First-principles data

r²SCAN+rVV10 predicts that Al-doped monoclinic ZrO2 (P21/c) with Al on 6.25% of cation sites and charge-compensating vacancies on 1.56% of O sites (clamped to the polar phase's (111) plane at +3% biaxial strain, in its own lowest orientation, one quasi-random Zr30Al2O63 cell) has a mean Bader charge of Al of 2.59 e, a mean Bader charge of Zr of 2.68 e and a mean Bader charge of O of -1.36 e.

r²SCAN+rVV10 gives P-doped wurtzite Al0.67Sc0.33N (4.17% anion substitution) (stress-free, one quasi-random Al32Sc16P2N46 cell) a mean Bader charge of Al of 2.49 e, a mean Bader charge of Sc of 1.88 e, a mean Bader charge of N of -2.29 e and a mean Bader charge of P of -2.09 e.